Computed values

At the HSE06 with spin–orbit coupling level, Ag2HgSnTeS3 in Cm shows a undoped Seebeck coefficient with scattering by density of states (600 K) of -526 μV/K and a undoped Seebeck coefficient with scattering by density of states (900 K) of -340 μV/K. At the r2SCAN level, Zn3BeSe4 (zinc beryllium selenide) in P-43m (at 600 K) shows a median free path (heat carriers) of 55 nm, a median speed (heat carriers) of 2.2 km/s and a median lifetime (heat carriers) of 21 ps. According to r2SCAN, LaAu2O4 (lanthanum gold oxide) in C2/c (at 600 K) has a lattice thermal conductivity of 3.8 W/(m K), an isotopically pure lattice thermal conductivity of 3.8 W/(m K), a lattice thermal conductivity in 100 nm grains of 3.0 W/(m K), a lattice thermal diffusivity of 1.4 mm²/s, an isochoric heat capacity of 2.80 MJ/(m³ K) and a heat capacity weighted anharmonic linewidth percent of frequency of 4.5. At the r2SCAN+rVV10 and r2SCAN level, BaSr2As4 (barium strontium arsenide) in Fdd2 shows a largest shear thickness coupling k2 of 1.2 %, a largest clamped film e31f of 0.28 C/m² and a largest harvesting figure of 0.62 GPa. According to HSE06 with spin–orbit coupling, WMo3Se4S4 in P3m1 has a undoped Seebeck coefficient (600 K) of -202 μV/K and a undoped Seebeck coefficient (900 K) of -133 μV/K. At the r2SCAN level, GdInO3 in P63cm shows a highest mode slope of 5.2 cm-1/GPa, a highest mode Gruneisen parameter of 1.27, a least Gruneisen parameter of modes from 50 cm-1 of -0.2 and a bulk modulus of 154 GPa. According to HSE06 with spin–orbit coupling, MgHg2Cd2Se5 in I-4m2 has a undoped conductivity over relaxation time (600 K) of 0.00083 ×10¹⁸ per Ω m s and a undoped conductivity over relaxation time (900 K) of 0.025 ×10¹⁸ per Ω m s. At the r2SCAN+rVV10 level, CsBi2CuS4 (cesium bismuth copper sulfide) in Cmc2_1 shows a mean on site force constant (Cs) of 39 N/m, a mean on site force constant (Bi) of 87 N/m, a mean on site force constant (Cu) of 59 N/m and a mean on site force constant (S) of 81 N/m. According to r2SCAN, ThNF in R-3m (at 600 K) has a lattice thermal conductivity within one 100 nm grain (a) of 3.8 W/(m K), a lattice thermal conductivity within one 100 nm grain (b) of 3.8 W/(m K) and a lattice thermal conductivity within one 100 nm grain (c) of 1.8 W/(m K). At the r2SCAN level, X2-Lu2SiO5 in C2/c shows an energy above hull of 0.0 meV/atom, a cohesive energy of 7.06 eV/atom and a density of 7.42 g/cm³. In experiments on it, the density is 7.4 g/cm³ (298 K, Ce-activated). At the r2SCAN level, BaZn2P2 (barium zinc phosphide) in I4/mmm shows a rms displacement along one axis at 0 K (Ba) of 0.045 Å, a rms displacement along one axis at 0 K (Zn) of 0.048 Å and a rms displacement along one axis at 0 K (P) of 0.052 Å. At the HSE06 with spin–orbit coupling level, electrons in Sr(IO3)2·H2O in C2/c shows a Seebeck coefficient at 900 K (doping 1e+18 per cm³) of -724 μV/K, a Seebeck coefficient at 900 K (doping 1e+19 per cm³) of -526 μV/K, a Seebeck coefficient at 900 K (doping 1e+20 per cm³) of -329 μV/K and a Seebeck coefficient at 900 K (doping 1e+21 per cm³) of -140 μV/K.